First-principles data

Co₅Ru (P6̄2m) was studied in MACE-MPA-0 (machine-learned potential), where its bulk modulus equals 206 GPa. Within hybrid DFT (HSE06), Sr2NI (R-3m) is found to have a bulk modulus of 45 GPa.